DFT results

Task: estimate the r2SCAN result for an Ir dopant on an In site in 3R-AgInO2 (1/7 substitution).
Answer: lattice constant a 3.266 Å, unit-cell parameter c 18.88 Å, doped-site bond distance d_avg, averaged over the 6 nearest neighbours 2.065 Å and relative change in volume per atom -1.480 %

Q: What does r2SCAN give for Fe substituting for Pd (site 1 of 5) in NbPd14Ag (P4/mmm) (1 in 28)?
A: The lattice constant a is 5.601 Å, the unit-cell parameter c is 7.699 Å, the doped-site bond distance d_avg, averaged over the 12 nearest neighbours is 2.737 Å and the relative change in volume per atom is -0.433 %.